Simulation summary

* Ag₂F₆Pt (space group R-3, no. 148), shear strain of +0.75% between the [1-100] and [0001] directions: r2SCAN calculated VBM–CBM gap 2.7 eV
* AlRh (space group R-3m, no. 166): HSE06 calculated VBM–CBM gap 0.0 eV